Calculated properties

Compound; System; Method; Remark; Stable charge state throughout the Si band gap [e]
Si DB (back bonds: 2 Si, 1 O) + H near the HfSiO₄/Si(001) interface; distance from interface 2 0.6 Å, within Si, underside (001) face adjoining HfSiO₄; DFT (r2SCAN); "one site in one model; shallow levels aren't counted; a lower structure may be missing"; 0.00
interstitial O defect in the near-interface region of model 2 of the SiO₂/Si(001) stack; 2.4 Å into the Si from interface 1, bonded to 2 Si at charge 0; HISS; "one site in one model; shallow levels aren't counted"; 0.00